Calculated properties

At the ωB97M(2)//PBE0-D3(BJ) level, the gas-phase reaction ZnCl(StBu) → ZnCl(SH) + Me2C=CH2 (remark: not checked against measurements) shows a reaction enthalpy at 298 K of 74.4 kJ/mol.